DFT results

- hydroxylated m-HfO₂(1̄11) with 2.3 terminal and 2.3 bridging OH groups per nm², band of the umbrella of CH3 bonded to C (one mode per cell) at the reacting site after the step O-H* + Si(nPr)Cl3 → O-Si(nPr)Cl2* + HCl, 1.3 nm² supercell: GGA-PBEsol (remark: not checked against measurements; the product may have lower forms) out-of-plane IR intensity per cell 2.0 km/mol
- monoclinic ZrO₂ (space group P2₁/c, no. 14), strontium-germanium pair (Sr(Zr)–Ge(Zr)), charge -1, spin 1/2, about C1 symmetry, nucleus: Ge with 6 O at 1.85 to 2.05 Å, part of the defect, 2.92 Å from the atom with the most spin: r2SCAN on HSE06 geometries (remark: this charge is never the stable one) CQ(⁷³Ge) 8.87 MHz, N↑ − N↓ in the atom's Voronoi cell -0.005 electrons
- Si(111), with one H on each top Si atom, then modified (added HF: 1.7 per nm²), recoil ejection of Si from the surface, kick along the outward normal to the Si atom and not to its ligands, which has 1 Si-Si, 2 Si-F and 1 Si-H bonds to the surface or its ligands and lies 0.65 Å below the highest atom, 1.15 nm² cell at 0 K: RPBE on r2SCAN geometries (remark: the same calculation in r2SCAN missed its lab check on differences between elements' cohesive energies) vertical dissociation energy for removing a neutral silicon atom at fixed geometry 13.98 eV
- a-InGaZnO (In:Ga:Zn = 1:4:1), Ga atom (bonded to 4 O; 2.60 Å from the defect) at interstitial H (charge -1; as a hydroxyl; nearest metals Ga at 2.3 Å, Zn at 2.6 Å, Ga at 2.6 Å, In at 2.8 Å and Zn at 2.9 Å): HSE06 on r2SCAN geometries (remark: such values missed their lab check; a learned potential made the glass; metals trap two of the electrons, and in HSE06 such forms are almost never as stable as charge +1; includes a lasting rearrangement of the glass) ⁷¹Ga QCC (C_Q) -21.1 MHz